Calculated properties

## hafnon (hafnium orthosilicate), Co substitutional on Hf (Co_Hf), spin-3/2 center with charge -2, near-Cs symmetry
r²SCAN on HSE06 geometries results
sum of Co atomic spin populations: 2.76 electrons
sum of Hf atomic spin populations: 0.01 electrons
sum of O atomic spin populations: 0.22 electrons
sum of Si atomic spin populations: 0.01 electrons